First-principles data

Calculations on the (101) surface of HfMoSi (space group Pnma) (ending in HfSi over Hf) with r²SCAN yield a vertical relaxation of surface hafnium (negative towards the centre of the slab) of -0.19 Å and a vertical relaxation of surface silicon (negative towards the centre of the slab) of 0.03 Å. Calculations on the (110) surface of ruthenium dioxide (RuO2) (space group P4_2/mnm) (O-terminated, with Ru2O2 beneath) with r²SCAN yield a vertical relaxation of surface oxygen (negative towards the centre of the slab) of 0.00 Å. With r²SCAN, we obtain for TaPd2 (110) (space group Immm) (TaPd2-terminated, with TaPd2 beneath) a vertical relaxation of surface palladium (negative towards the centre of the slab) of -0.01 Å and a vertical relaxation of surface tantalum (negative towards the centre of the slab) of -0.07 Å. With r²SCAN+U, we obtain for hexagonal perovskite Ba3Cr2WO9 (10-10) (terminated by 2 O, with Ba2Cr2O2 beneath) a vertical relaxation of surface oxygen (negative towards the centre of the slab) of -0.11 Å. Calculations on Fe3Rh4Zn (0001) (space group R-3m) (terminated by a half-occupied layer of Zn, with Rh beneath) with r²SCAN yield a vertical relaxation of surface zinc (negative towards the centre of the slab) of -0.14 Å. With r²SCAN+rVV10, we obtain for TeSe2 (10-17) (space group R-3m) (Se-terminated, with Te beneath) a vertical relaxation of surface selenium (negative towards the centre of the slab) of -0.07 Å. Calculations on Sr4Ga(CN2)N3 (001) (space group P2_1/c) (terminated by a half-occupied layer of Sr, with a half-occupied layer of Sr, N, 2 N, Sr, SrGaCN, N, N, SrGaCN, Sr, 2 N, N and 2 Sr beneath) with r²SCAN yield a vertical relaxation of surface strontium (negative towards the centre of the slab) of -0.34 Å. Calculations on Sn4Te5 (0001) (space group P-3m1) (Te-terminated, with Sn beneath) with r²SCAN+rVV10 yield a vertical relaxation of surface tellurium (negative towards the centre of the slab) of -0.02 Å. With r²SCAN, we obtain for the (100) surface of Ca3Al2N4 (space group P21/c) (ending in Ca over N) a vertical relaxation of surface calcium (negative towards the centre of the slab) of -0.11 Å. Calculations on SrTi(BO3)2 (0001) (space group R-3) (terminated by a half-occupied layer of Sr, with BO3 beneath) with r²SCAN yield a vertical relaxation of surface strontium (negative towards the centre of the slab) of -0.73 Å. With r²SCAN+U, we obtain for ZnNiO2 (10-11) (space group R-3m) (terminated by a half-occupied layer of Zn, with O beneath) a vertical relaxation of surface zinc (negative towards the centre of the slab) of -0.28 Å. Calculations on ZnPdPt2O6 (110) (space group Cmmm) (terminated by a half-occupied layer of ZnPt, with 2 O beneath) with r²SCAN yield a vertical relaxation of surface zinc (negative towards the centre of the slab) of -0.51 Å and a vertical relaxation of surface platinum (negative towards the centre of the slab) of -0.59 Å. Calculations on cubic Laves phase LaPt2 (110) (terminated by a half-occupied layer of LaPt, with Pt beneath) with r²SCAN yield a vertical relaxation of surface lanthanum (negative towards the centre of the slab) of -0.21 Å and a vertical relaxation of surface platinum (negative towards the centre of the slab) of -0.35 Å. Calculations on La2MoO5 (101) (space group I4/m) (O-terminated, with LaO beneath) with r²SCAN+U yield a vertical relaxation of surface oxygen (negative towards the centre of the slab) of -0.08 Å. Calculations on the (001) surface of YCr4C4 (space group I4/m) (ending in YCr4C4 over YCr4C4) with r²SCAN yield a vertical relaxation of surface yttrium (negative towards the centre of the slab) of -0.14 Å, a vertical relaxation of surface chromium (negative towards the centre of the slab) of -0.04 Å and a vertical relaxation of surface carbon (negative towards the centre of the slab) of -0.02 Å. Calculations on the (110) surface of ErZn12 (space group I4/mmm) (ending in half a plane of Zn over 2 Zn and 2 Zn) with r²SCAN yield a vertical relaxation of surface zinc (negative towards the centre of the slab) of -0.04 Å. With r²SCAN, we obtain for KEuPdO3 (001) (space group C2/m) (K-terminated, with O beneath) a vertical relaxation of surface potassium (negative towards the centre of the slab) of -0.20 Å. Calculations on the (001) surface of RbNbO3 (space group P-1) (ending in half a plane of Rb over Rb and O) with r²SCAN yield a vertical relaxation of surface rubidium (negative towards the centre of the slab) of 0.00 Å. Calculations on InGeSbO6 (100) (space group P4_2nm) (terminated by 2 O, with O beneath) with r²SCAN yield a vertical relaxation of surface oxygen (negative towards the centre of the slab) of 0.17 Å. Calculations on BaCuTe2O7 (010) (space group Ama2) (Ba-terminated, with 2 O beneath) with r²SCAN yield a vertical relaxation of surface barium (negative towards the centre of the slab) of -0.46 Å. Calculations on BaSm2S4 (001) (space group Pnma) (S-terminated, with S and Ba beneath) with r²SCAN+rVV10 yield a vertical relaxation of surface sulfur (negative towards the centre of the slab) of -0.12 Å. With r²SCAN, we obtain for spinel-type Fe2AlO4 (111) (terminated by a half-occupied layer of Fe, with Al beneath) a vertical relaxation of surface iron (negative towards the centre of the slab) of -0.30 Å. Calculations on BaGa(BO3)F2 (10-12) (space group P6_3/m) (terminated by F (out of OF), with O (out of OF) and F beneath) with r²SCAN yield a vertical relaxation of surface fluorine (negative towards the centre of the slab) of -0.19 Å. With r²SCAN, we obtain for FeCo3Al2 (110) (space group P4/mmm) (FeCo3Al2-terminated, with FeCo3Al2 beneath) a vertical relaxation of surface iron (negative towards the centre of the slab) of -0.04 Å, a vertical relaxation of surface cobalt (negative towards the centre of the slab) of -0.01 Å and a vertical relaxation of surface aluminum (negative towards the centre of the slab) of 0.07 Å. Calculations on Dy2Co(SO4)2(TeO3)2 (010) (space group P-1) (O-terminated, with O and OTe beneath) with r²SCAN+U yield a vertical relaxation of surface oxygen (negative towards the centre of the slab) of -0.13 Å. Calculations on the (010) surface of SrNb6O16 (space group Amm2) (ending in Nb2O2 over O) with r²SCAN yield a vertical relaxation of surface niobium (negative towards the centre of the slab) of -0.03 Å. With r²SCAN, we obtain for PuPd2Si2 (101) (space group I4/mmm) (terminated by a half-occupied layer of Pu, with Pd beneath) a vertical relaxation of surface plutonium (negative towards the centre of the slab) of -0.21 Å. With r²SCAN+U, we obtain for AgCoPO4 (100) (space group P-1) (O-terminated, with O and AgP beneath) a vertical relaxation of surface oxygen (negative towards the centre of the slab) of -0.24 Å. With r²SCAN, we obtain for Sr3MoO6 (21-34) (space group R-3) (Sr-terminated, with SrO6, Sr and 2 Mo beneath) a vertical relaxation of surface strontium (negative towards the centre of the slab) of -0.23 Å. Calculations on the (001) surface of Sr2Cu3 (space group Cmcm) (ending in Sr2Cu3 over Sr2Cu3) with r²SCAN yield a vertical relaxation of surface copper (negative towards the centre of the slab) of -0.17 Å. Calculations on NaZn(SO4)F (130) (space group C2/c) (terminated by 2 O, with OF beneath) with r²SCAN yield a vertical relaxation of surface oxygen (negative towards the centre of the slab) of -0.11 Å. With r²SCAN, we obtain for monoclinic silicon pyrophosphate (001) (O-terminated, with P beneath) a vertical relaxation of surface oxygen (negative towards the centre of the slab) of 0.80 Å.